DFT results

Formula; Space group; Theory; G-modulus [GPa]; Young's modulus E [GPa]
Ba8Ta7O24; P3m1; r2SCAN; 62; 160
WRu3B; Pm-3m; r2SCAN; 173; 437
Mn2SiO5; C2/c; r2SCAN; 67; 177
TiSiTe3; P-1; r2SCAN; 13; 33